With DFT-r2SCAN, we obtain for VKCl₆ (space group F4̄3m, no. 216) (+2% uniaxial strain along [111]) (remark: doubtful) an orientationally averaged effective hole mass (harmonic average) of 1.648 mₑ.
With DFT-r2SCAN, we obtain for beta-stannous selenide (-1.5% biaxial strain in the (001) plane) (remark: doubtful: the gap is so narrow that the bands may be inverted) an orientationally averaged effective hole mass (harmonic average) of 0.097 mₑ. In experiments on unstrained SnSe (orthorhombic, distorted NaCl, Pnma), the hole mass is 0.15 m_e.
With DFT-PBEsol, we obtain for Al₄GaSc₃N₈ (space group Cm, no. 8) (+1% biaxial strain in the (010) plane) (remark: doubtful) an orientationally averaged effective hole mass (harmonic average) of 3.580 mₑ.
Calculations on C₆H₁₄P₄O₄Te₂ (space group P1̄, no. 2) (-1.2% biaxial strain in the (001) plane) with rVV10 yield an orientationally averaged effective hole mass (harmonic average) of 1.804 mₑ, a strain energy per atom of 0.240 meV per atom and a mean in-plane normal stress in the tension-positive convention of -0.229 GPa.
With r2SCAN+rVV10, we obtain for Ta4Os2NiPdSn4 (space group I-4) (remark: doubtful) an orientationally averaged effective hole mass (harmonic average) of 0.458 mₑ.
Calculations on Al₄InP₄Sb (space group R3m, no. 160) (+2% biaxial strain in the (0001) plane) with SCAN yield an orientationally averaged effective hole mass (harmonic average) of 0.283 mₑ.
Calculations on InCu7O4 (space group C2/m) with DFT-PBEsol (remark: doubtful: the gap is so narrow that the bands may be inverted) yield an orientationally averaged effective hole mass (harmonic average) of 1.362 mₑ.
Calculations on C6H6Se6 (space group P21/c) (on the lattice of C6H6S6) with rVV10 yield an orientationally averaged effective hole mass (harmonic average) of 1.094 mₑ.